Simulation summary

* Hf3PtS8 (P2/m), sheet, 2 layers: r2SCAN hole mass (harmonic mean over directions) 0.505 m_e
* Ba₃SrNi₂H₈ (Amm2): r2SCAN (remark: doubtful) hole mass (harmonic mean over directions) 1.083 m_e
* Ti₄HF₇ (P-43m): PBEsol hole mass (harmonic mean over directions) 4.617 m_e, largest spin moment on one atom 1.650 μB, energy of mixing from TiH2 and TiF2 in the Fm-3m structure 81.56 meV/atom
* Mg3SeTe2 (Cc): mTASK (remark: doubtful) hole mass (harmonic mean over directions) 0.784 m_e
* USeO₅ (P2₁/m): r2SCAN+D3(BJ) hole mass (harmonic mean over directions) 2.442 m_e
* ScAgHfS₄ (Imma): PBEsol hole mass (harmonic mean over directions) 0.323 m_e
* Ba₃CaTe₃Se (Amm2): HLE17 hole mass (harmonic mean over directions) 0.549 m_e
* BaSrTl₄S₄ (P2/m): rVV10 hole mass (harmonic mean over directions) 0.373 m_e, shear modulus (Hill average) 16.22 GPa, Young's modulus (Hill average) 41.21 GPa, highest zone-centre vibration of the computed cell 230.9 cm⁻¹, energy of mixing from BaTl2S2 and SrTl2S2 in the R-3m structure 3.975 meV/atom, Poisson's ratio (Hill average) 0.270
* RbKNa₂Se₂ (P4mm): r2SCAN (remark: doubtful) hole mass (harmonic mean over directions) 1.337 m_e
* Mg₂Hg₄Se₅S (P1): HSE06 hole mass (harmonic mean over directions) 0.240 m_e, energy of mixing from MgHg2S3 and MgHg2Se3 in the Cm structure 3.658 meV/atom
* Ba₂Mg₄SbAsBi₂ (Cm): GAM (remark: doubtful: the gap is so narrow that the bands may be inverted) hole mass (harmonic mean over directions) 0.107 m_e
* BaSrTiSnO₆ (F-43m): PBEsol (remark: doubtful) hole mass (harmonic mean over directions) 1.086 m_e
* CdHgMgO3 (Cc): MS0 hole mass (harmonic mean over directions) 0.507 m_e
* Cs4SrCaMg2Bi4 (I-42m): PBEsol hole mass (harmonic mean over directions) 0.740 m_e, energy of mixing from Cs2SrMgBi2 and Cs2CaMgBi2 in the P-4m2 structure 0.594 meV/atom
* Fr₂Sb₂As (Fmmm): PBEsol (remark: doubtful: the gap is so narrow that the bands may be inverted) hole mass (harmonic mean over directions) 0.391 m_e
* lanarkite (Pb₂SO₅): r2SCAN (remark: doubtful) hole mass (harmonic mean over directions) 1.849 m_e
* Hf₂SSe₃ (Pmn2₁), ultrathin sheet, 1-layer slab: optB88-vdW hole mass (harmonic mean over directions) 0.188 m_e
* MgGeAsP (I212121): HSE12 hole mass (harmonic mean over directions) 0.270 m_e
* BaSrLa₂CoTe₂O₁₂ (R3): r2SCAN+rVV10 (remark: doubtful) hole mass (harmonic mean over directions) 7.564 m_e
* SnPb₃F₁₂ (P4/mmm): vdW-DF hole mass (harmonic mean over directions) 0.910 m_e
* Cs₂PbBr₄ (C2/m): PBEsol (remark: doubtful) hole mass (harmonic mean over directions) 1.820 m_e
* BeZnS₂ (Pna2₁): r2SCAN+D3(BJ) hole mass (harmonic mean over directions) 0.578 m_e
* barium aluminate (P2₁/m): mBJ (remark: doubtful) hole mass (harmonic mean over directions) 2.540 m_e
* Ga2ScIn3N6 (P1): PBEsol (remark: doubtful: it relaxed to a cell whose proportions differ from the given one's by over 8%) hole mass (harmonic mean over directions) 0.384 m_e, energy of mixing from GaIn2N3 and GaSc2N3 in the Imm2 structure -0.355 meV/atom